Simulation summary

According to TPSS, tetragonal PbTiO3 in P4mm (+1.6% uniaxial strain along [110]) has a hole effective mass (harmonic mean over directions) of 0.472 m_0. According to PBEsol, an isolated sheet of VSeTe (uniaxially strained by +3% along a shortest lattice vector, transverse dimensions unchanged) (remark: doubtful: the gap is so narrow that the bands may be inverted) has a hole effective mass (harmonic mean over directions) of 0.907 m_0.